crystal	space group	functional	lattice constant a [Å]	unit-cell edge length b [Å]	lattice parameter c [Å]	crystallographic density D_x [g/cm³]	mean nearest-neighbor separation [Å]
SrIrRh	Imma, orthorhombic	DFT-r2SCAN	5.287	5.529	7.790	11.16	2.836